Computed values

When the reaction MoF6 → MoF5* + F* (dissociative adsorption) on bare Cu(111) (0.88 nm² cell) is calculated with transition-state theory on rev-vdW-DF2//r²SCAN+rVV10 (remark: r2SCAN+rVV10 missed its lab check on barriers; a higher saddle may lie on the way; its electronic state is in doubt; the path was followed in a higher electronic state), the log10 r (r in s⁻¹ per free site), from the gas phase at 1 Torr and 100 °C is -3.6, the log10 r (r in s⁻¹ per free site), from the gas phase at 1 Torr and 200 °C is -2.5, the log10 r (r in s⁻¹ per free site), from the gas phase at 1 Torr and 300 °C is -1.8, the log10 r (r in s⁻¹ per free site), from the gas phase at 1 Torr and 400 °C is -1.2, the log k (base 10, s⁻¹) referenced to the adsorbed state, T = 100 °C is -3.6 and the log k (base 10, s⁻¹) referenced to the adsorbed state, T = 200 °C is -0.3.

When Sn–O bond cleavage in Sn(OH)3-OSn(OH)3 (a cluster model of SnO2) by H3PO4 in aqueous solution (extra explicit H2O: 2, etchant: 1 mol/L, path: alternative to lowest found, mechanism: metal binds incoming group first) is calculated with r²SCAN-D4/SMD//B3LYP-D4 (remark: this method missed its lab check; the metal has fewer neighbors than in many solids, so may react far more easily than its film; the metal may hold too few waters; ωB97M-V's barriers on metals are below measured ones; forms with a further bridge, which can be much lower, were left out), the free energy of activation ΔG_act (25 °C, max. rise from reactants or any prior minimum) is 58.6 kJ mol⁻¹.

We ran LAK on r²SCAN geometries on an O atom (bonded to 1 In and 2 Ga; 2.91 Å from the defect) at interstitial H (charge +1; as a hydroxyl; nearest metals Ga at 2.4 Å, Ga at 2.5 Å, Ga at 3.2 Å, Ga at 3.2 Å and In at 3.5 Å) in amorphous In-Ga-Zn-O (In:Ga:Zn = 2:3:1) (remark: such values missed their lab check; a learned potential made the glass; includes a lasting rearrangement of the glass; the sign means little, as η is near 1) and found that its ¹⁷O C_Q is 2.92 MHz.

When the oxidative reaction of the HO2⁻ ion with the Ge–Ge linkage of Ge(GeH3)(OH)F–GeH3 (a molecular model of germanium) in aqueous medium (stepwise oxidation mechanism, 3 additional explicit waters, etchant concentration 1 mol/L) is calculated with ωB97M-V/C-PCM//B3LYP-D4 (remark: this method missed its lab check), the relative Gibbs energy of the pre-reactive complex (25 °C, separated reactants as zero) is -9.2 kJ mol⁻¹, the G(TS1) − G(separated reactants) for Ge–O formation at 25 °C is 19.6 kJ mol⁻¹, the G_rel of the intermediate (adduct, 25 °C, separated reactants as reference) is -33.0 kJ mol⁻¹ and the ΔG of the product complex vs. separated reactants (25 °C) is -406.8 kJ mol⁻¹.

We ran PBEsol ΔSCF on HSE06 geometries on a Si atom (bonded to 1 H at 1.42 Å and 3 O at 1.61 to 1.66 Å; bonded to the added H; 1.1 Å into the amorphous SiO2 from the interface) at an O vacancy with added 2 H (charge 0; 0.3 Å into the amorphous SiO2 from the interface) in a stack of (100)-oriented orthorhombic Hf0.5Zr0.5O2 on amorphous SiO2 (remark: atoms' shifts narrowly missed their lab check; one small model of the interface; the alloy is an ordered stand-in; atoms move off their sites; the frozen core made Si's shifts 12% too large in test molecules) and found that its Si 2p chemical shift from the average binding energy in the bulk-like region of the amorphous SiO2 in the absence of the defect is -0.60 eV, its ΔE_init(Si 2p) relative to the mean binding energy inside defect-free a-SiO2 is -0.07 eV and its Si 2p final-state shift, referenced to the mean peak position in the interior of the pristine amorphous SiO2 is -0.53 eV.

When a C atom (bonded to O and Co; one of 2 alike) of intact adsorbed CoCp(CO)2 on clean Ge(100)-p(2×2) surface with asymmetric dimers (coverage 0.78 × 10¹⁴ cm⁻²) is calculated with r²SCAN+rVV10, the C-O bond distance is 1.14 Å, the C-Co bond distance is 1.74 Å and the vertical position with respect to the top non-H surface atom prior to adsorption is 2.3 Å.

We ran DD-r²SCAN on Zn replacing Si in 3C-SiC (net spin moment: 1 μB for charge -1, 0 μB for charge -2) (remark: from an extrapolated curve; such barriers missed their lab check, and real ones can be far lower) and found that its classical activation energy for hole capture at charge -2, from the CC diagram is 1.20 eV.

When the elementary step SiH3Cl* → SiH2Cl* + H* on tetragonal MoSi2(112) (Si termination) with C6H6 pre-adsorbed at 1.8 per nm² (lateral cell area: 1.65 nm²) is calculated with rev-vdW-DF2 (remark: not checked against measurements; an adsorbed state may be short-lived), the ΔE_rxn (species adsorbed separately) is -0.71 eV.

When the reaction MoHCp(CO)3* → MoCp(CO)3* + H* on Mo(110) precovered with 1.7 (Cp) per nm² (lateral cell area: 1.75 nm²) is calculated with r²SCAN+rVV10//rev-vdW-DF2 (remark: the same calculation in rev-vdW-DF2 missed its lab check on clean surfaces' barriers; the clean surface's value is doubtful), the ETS(covered) − ETS(clean), both relative to the gas phase is -0.22 eV.

We ran ωB97M-V//ωB97X-D3(BJ) on gaseous NbCl5(OMe2) (name: pentachloro(dimethyl ether)niobium) and found that its Cl 3p weight in the hole orbital created by vertical ionization is 100 % and its root-mean-square (RMS) radius of the orbital from which the electron is removed in vertical ionization is 2.3 Å.

We ran RPBE on r²SCAN geometries on Sb solute in cubic TiRu (No. 221) (element-rich limits at μi = μi(pure element) or where a vacancy formation energy reaches zero, other compounds neglected) (remark: the same calculation in r2SCAN missed its lab check) and found that its activation energy for Ti-vacancy-mediated diffusion at equilibrium under Ru-rich conditions, referenced to the most stable site is 4.18 eV and its Q (V_Ti mechanism, equilibrium, Ti-rich, from the most stable site) is 6.10 eV.

When a single Sn atom adsorbed on clean MgO(100) is calculated with rev-vdW-DF2 (remark: the same calculation in r2SCAN+rVV10 missed its lab check on barriers; assumes that the spin changes freely along the path), the minimum activation energy for surface diffusion by hopping is 0.579 eV.

We ran transition-state theory on RPBE with PBEsol's prefactor on Pt/Ta(110), single adatom at a close-packed step (remark: the same calculation in r2SCAN+rVV10 missed its lab check on barriers; the prefactor is assumed, and may be tenfold off) and found that its interlayer mass-transport rate per path, exchange mechanism, downward, at 25 °C is 1.7e-05 s⁻¹, its interlayer mass-transport rate per path, exchange mechanism, downward, at 100 °C is 0.040 s⁻¹, its interlayer mass-transport rate per path, exchange mechanism, downward, at 250 °C is 290 s⁻¹ and its interlayer mass-transport rate per path, exchange mechanism, downward, at 400 °C is 40000 s⁻¹.

We ran HSE06 + transition-state theory with r²SCAN prefactors on hydrogen interstitial (H_i) in a-In-Ga-Zn-O with In:Ga:Zn = 3:2:1 (174-atom cell, configuration 2) (remark: a learned potential made the glass; the activation energy is too high, to judge by measurements) and found that its log10 D_eff [cm²/s] (T = 100 °C, EF = CBM, trapping at q = -1) is -15.2.

We ran LAK on r²SCAN geometries on an O atom (bonded to 2 Ga and 1 Zn; 3.14 Å from the defect) at an O vacancy holding one H (charge +1; as H on metal; the missing O was bonded to 2 Ga and 1 Zn; nearest metals Ga at 1.6 Å, Zn at 2.4 Å, Ga at 2.4 Å, Ga at 3.1 Å and Ga at 3.1 Å) in amorphous Ga-Zn oxide (Ga:Zn = 2:1) (remark: such values missed their lab check; a learned potential made the glass) and found that its ¹⁷O C_Q is 4.54 MHz.

When the reaction C=C + NH3 → C(NH2)-CH of one molecule with one C=C bond in hydrogenated amorphous carbon (a-C:H) with 36% H (modelled as C96H54) (at one 1.36 Å bond picked for a low transition state, with the attacked C bonded to 3 C, and the double bond's other C to 3 C at angles of 117° and 124° to the bond) is calculated with r²SCAN+rVV10 (remark: not checked against measurements; the glass is a bond-switching model), the ΔE(free molecule + empty glass → pre-reaction complex) is 0.57 eV.